DFT results

Within DFT (PBEsol), tetragonal Cs$_2$Sn$_2$Cl$_3$Br$_3$ (space group P4mm, tetragonal) (+1.6% biaxial strain parallel to (110), zero out-of-plane strain) (remark: doubtful) is found to have an energy relative to the unstrained cell of 1.957 meV/atom.
monoclinic ZnAl$_6$SnN$_8$ (space group Pm, monoclinic) (-1.5% [010] uniaxial strain) was studied in SevenNet-l3i5 (machine-learned potential), where its energy relative to the unstrained cell equals 2.039 meV/atom and its uniaxial stress, positive in tension equals -3.863 GPa.
monoclinic GeSi$_2$ (space group C2/m, monoclinic) ((001) in-plane biaxial strain of -3%) was studied in DFT (PBEsol), where its energy relative to the unstrained cell equals 21.66 meV/atom and its mean in-plane stress, positive in tension equals -5.672 GPa.
Within PET-OMat-S (machine-learned potential), TaNbCN (space group R3m) (+1.5% biaxial strain in the (11-20) plane) is found to have an energy relative to the unstrained cell of 8.206 meV/atom and a mean in-plane stress, positive in tension of 7.517 GPa.
A two-dimensional structure of ordered InSe$_{0.5}$S$_{0.5}$ (ε$_{biax}$ = -2% in plane) was studied in DFT (PBE), where its energy relative to the unstrained cell equals 7.328 meV/atom and its mean in-plane stress, positive in tension equals -1.520 N/m.
YSc2N3 (space group P-3m1) (+1.6% uniaxial strain along [1-100], other dimensions held) was studied in DFT (PBE), where its energy relative to the unstrained cell equals 3.482 meV/atom and its uniaxial stress, positive in tension equals 5.606 GPa.
Within DFT (PBEsol), monoclinic In$_4$Ga$_2$P$_3$As$_3$ (space group Cm, monoclinic) ([001] axis strained by -2.25%, remaining dimensions unchanged) is found to have an energy relative to the unstrained cell of 4.920 meV/atom and a uniaxial stress, positive in tension of -2.792 GPa.
trigonal ordered Mg$_{0.5}$Zn$_{0.5}$O (space group P3m1, trigonal) ((0001) in-plane biaxial strain of +3%) was studied in DFT (PBEsol), where its energy relative to the unstrained cell equals 11.20 meV/atom and its mean in-plane stress, positive in tension equals 4.537 GPa.